First-principles data

Sr2ZrO4 (Pbam), +0.5% biaxial strain in the (010) plane / PBE / longest distance from Sr to its first shell of neighbours 2.962 Å / strain normal to the (010) plane -0.521 %